Computed values

[r²SCAN] low-density a-InGaZnO4 model with ρ = 5.24 g·cm⁻³, O atom (bonded to 2 In, 1 Ga and 1 Zn; 3.06 Å from the defect) at an O vacancy holding one H (charge +1; as H on metal; the missing O was bonded to 2 In and 2 Zn; nearest metals In at 2.0 Å, Zn at 2.2 Å, In at 2.2 Å, Zn at 2.3 Å and Ga at 3.4 Å) (remark: not checked against measurements; a learned potential made the glass; without the cell's charged background, about 0.2 eV higher per unit of positive charge; with the core hole its sign may differ): initial-state contribution to the O 1s binding energy shift from the average over O atoms in the defect-free film = 0.08 eV, change in the atom's initial-state O 1s binding energy on introducing the defect = -0.01 eV